First-principles data

At the r²SCAN+rVV10 level, the etch step (*Ge)GeCl3 + *Si-Cl → *Ge-*Si + GeCl4(g), where the two that stay were already bonded before the step (GeCl4 leaving, with a neighbour's Cl; once the site has reacted with 2 HCl) on Si0.5Ge0.5(100)-(2×1), with one Cl on each dimer atom (at the Ge that starts bonded to Cl at 2.15, Cl at 2.15, Cl at 2.16 and Ge at 2.49 Å, whose 2.49 Å bond breaks, 1.22 nm² cell) (remark: includes the strain of a crowded layer; one random arrangement of the alloy) shows a Ge-Cl distance at the transition state (a bond that the reaction forms) of 2.45 Å, a scissile Si–Cl bond length in the transition structure of 2.21 Å and a TS bond distance of the Ge–Ge bond cleaved in the reaction of 4.20 Å.